Calculated properties

MoInO$_{4}$ in Cmmm by DFT-r2SCAN (remark: doubtful) -> electron band mass 1.39 m_e
NaGeF2Br in P21/m, no. 11 by rev-vdW-DF2 -> electron band mass 0.77 m_e
GeAs2 in Pbam, sheet, 2 layers by r²SCAN+D3(BJ)-ATM -> electron band mass 0.19 m_e
BaCuAs in P2$_{1}$3 by DFT-HSE06 -> electron band mass 0.54 m_e
AgGaSTe in Cc by DFT-PBEsol -> electron band mass 0.08 m_e
Rb$_{2}$PdH$_{4}$ in I4/mmm by AM05 -> electron band mass 0.83 m_e
InGa4PAs4 in Imm2 by PBEsol+D3 -> electron band mass 0.03 m_e
Cu2GeSeS2 in Cc by DFT-HSE06 -> electron band mass 0.16 m_e
Hf$_{2}$Ni$_{2}$GaBi in I$\bar{4}$2d by DFT-PBEsol -> electron band mass 0.51 m_e
SnTiHfS6 in Cm, #8, two-dimensional (2D) nanosheet, 3 monolayers by DFT-r2SCAN -> electron band mass 0.56 m_e
Ga$_{2}$SeS, 2D sheet by GLLB-SC (remark: doubtful: the result may have an error that comes from the set-up or the analysis) -> electron band mass 0.32 m_e
Pb$_{2}$CdS$_{3}$ in Cmcm by r²SCAN+SOC -> electron band mass 0.49 m_e
Sn$_{3}$ZnO$_{4}$ in Amm2 by DFT (LDA) -> electron band mass 0.58 m_e
Mg$_{2}$VI$_{6}$ in C2/m, 2D sheet, 2 layers by r²SCAN+D3(BJ) -> electron band mass 1.59 m_e
CuAg$_{3}$Zn$_{2}$Si$_{2}$S$_{8}$ in C2 by DFT-r2SCAN -> electron band mass 0.22 m_e
Cs$_{4}$Pb$_{4}$I$_{9}$Br$_{3}$ in Pm by DFT-r2SCAN -> electron band mass 0.72 m_e
TaV$_{3}$O$_{10}$ in P1 by DFT-r2SCAN (remark: doubtful) -> electron band mass 3.29 m_e
AgCrO$_{3}$F in C2/m by rVV10 (remark: doubtful) -> electron band mass 2.80 m_e
Cd$_{2}$SnSe$_{2}$S$_{2}$ in P1 by DFT-HSE06 -> electron band mass 0.19 m_e
TeSe$_{2}$ in C2, 2D sheet, 5 layers by r²SCAN+D3(BJ) -> electron band mass 0.23 m_e
BeZnCd$_{4}$Te$_{6}$ in Cm by GLLB-SC -> electron band mass 0.11 m_e
rhombohedral lanthanum gallate in R$\bar{3}$c by TASK -> electron band mass 0.56 m_e
thorium nitride iodide (ThNI) in P4/nmm by rev-vdW-DF2 -> electron band mass 0.73 m_e
Ca4Po3Te in Pm-3m by WC -> electron band mass 0.35 m_e